Calculated properties

The etch step (*GeH)(*Si)2SiH + Cl2(g) → (*GeH)(*Si)SiHCl + *SiCl (Cl2 breaking the Si-Si back bond) on H/Si₀.₅Ge₀.₅(100)-(2×1) at a coverage of one H on each dimer atom (reacting Si initially bonded to H (1.49 Å), Si (2.35 Å), Si (2.36 Å) and Ge (2.46 Å), breaking the 2.36 Å bond, cell area 1.22 nm²) was studied in RPBE//r2SCAN+rVV10 (remark: not checked against measurements; one random arrangement of the alloy), where its adsorption energy before reaction (negative if bound) equals 0.07 eV and its reaction energy (from the separated reactants to the product) equals -1.37 eV.

Within RPBE//r2SCAN+rVV10, the ligand transfer F* + In(CH3)3 → CH3* + InF(CH3)2, which hands CH3 to a top Al atom (originally bonded to 3 O and 3 F) on fluorinated α-Al₂O₃(0001) with 15.3 F/nm² (periodic surface cell, 1.37 nm² in area) (remark: not checked against measurements) is found to have an adsorption energy before reaction (negative if bound) of 0.26 eV, a reaction energy (from the separated reactants to the separated products) of 1.70 eV, a reaction energy (from the separated reactants to the adsorbed products, before desorption) of 0.96 eV and a desorption energy of the gaseous product of 0.74 eV.

Within RPBE//r2SCAN+rVV10, the reaction Ga(C2H5)3(g) → Ga(C2H5)2* + C2H5* (dissociative adsorption; Ga(C2H5)2 goes to the N rest atom and C2H5 to the In adatom) at an adatom and the nearest rest atom (bare In and bare N) on clean InN(0001̄)-(2×2) with In adatoms (slab model with a 1.30 nm² lateral cell) (remark: not checked against measurements) is found to have an adsorption energy before reaction (negative if bound) of -0.57 eV and a reaction energy (from the separated reactants to the product) of -1.84 eV.

The reaction O-VOCl2* + NH3 → O-VOCl(NH2)* + HCl (co-reactant's ligand exchange; following O-H* + VOCl3 → O-VOCl2* + HCl; the grafted V is bonded to one O of the surface) on α-cristobalite SiO2(101) with 4.9 single silanols per nm² (1.63 nm² cell) was studied in rev-vdW-DF2//r2SCAN+rVV10 (remark: not checked against measurements), where its adsorption energy before reaction (negative if bound) equals -0.83 eV, its reaction energy (from the separated reactants to the separated products) equals 0.54 eV, its reaction energy (from the separated reactants to the separated products, at the best site found) equals 0.37 eV, its reaction energy (from the separated reactants to the adsorbed products, before desorption) equals 0.07 eV and its desorption energy of the gaseous product equals 0.46 eV.

The etch step (*O)(*Si)(*SiCl)SiCl + HCl(g) → (*O)(*Si)SiCl2 + *SiHCl (HCl breaking the Si-Si dimer bond; O inserted in one of its back bonds) on (100) silicon with a 2×1 dimer reconstruction and every dimer atom singly Cl-terminated (simulation box with 1.18 nm² in-plane area) was studied in rev-vdW-DF2//r2SCAN+rVV10 (remark: not checked against measurements), where its adsorption energy before reaction (negative if bound) equals -0.15 eV and its reaction energy (from the separated reactants to the product) equals -0.52 eV.

The etch step (*Ge)(*GeF)2GeF + H2O(g) → (*Ge)(*GeF)2Ge(OH) + HF(g) (H2O replacing F) on Ge(110), with one F on each top Ge atom (1.36 nm² cell) was studied in r2SCAN+rVV10 (remark: not checked against measurements), where its adsorption energy before reaction (negative if bound) equals -0.63 eV, its reaction energy (from the separated reactants to the separated products) equals 0.02 eV, its reaction energy (from the separated reactants to the adsorbed products, before desorption) equals -0.30 eV and its desorption energy of the gaseous product equals 0.32 eV.

Within HSE06-D3(BJ)//r2SCAN+rVV10 with a ωB97M-V cluster correction, the etch step (*N)SiF3 + H2S(g) → *NH + SiF3(SH)(g) (H2S breaking the last Si-N back bond; once the site has reacted with 2 HF; the site also has a dative bond) on β-Si₃N₄(0001) with NH₂ and NH coverages of 6.0 and 6.0 nm⁻² (simulation box with 1.50 nm² in-plane area) (remark: not checked against measurements; the reference surface relaxed to a lower form) is found to have an adsorption energy before reaction (negative if bound) of -0.35 eV.

The reaction O-H* + WF6 → O-WF5* + HF (first ligand exchange) on hydroxylated rutile SnO2(110), with 4.7 terminal OH and 4.7 bridging OH per nm² (1.29 nm² cell) was studied in ωB97M-V//r2SCAN+rVV10 (remark: not checked against measurements; other bonds change too; sensitive to the slab's thickness), where its adsorption energy before reaction (negative if bound) equals -0.91 eV.